First-principles data

## tetragonal CaTiO3 [I4/mcm]
r2SCAN+D3(BJ) results
theoretical lowest direct bandgap: 2.782 eV
experiment: CaTiO3 (orthorhombic perovskite, Pnma): smallest direct gap 3.5 eV (Gamma-Gamma, approximate)

## SrAg2SnS4 [I222], -1.6% uniaxial strain along [010]
N12-SX results
theoretical lowest direct bandgap: 1.869 eV

## Sc2Ge2O7 [Fd-3m]
LMBJ results
theoretical lowest direct bandgap: 5.189 eV

## C4H4N8 [P2_1/c], at 4 GPa
HSE06+D3(BJ) results
theoretical lowest direct bandgap: 3.200 eV

## BaAl2Ga2O7 [P6_3/m]
RS-DDH results
theoretical lowest direct bandgap: 7.046 eV

## SiH2Br2 [C2/c]
evGW0@r2SCAN results
theoretical lowest direct bandgap: 7.985 eV

## Hf2TiGeO8 [Cmmm]
GW (G0W0@r2SCAN) results
theoretical lowest direct bandgap: 3.518 eV

## β-tetrathiafulvalene (C6H4S4), at 1 GPa
r2SCAN+D3(BJ) results
theoretical lowest direct bandgap: 1.734 eV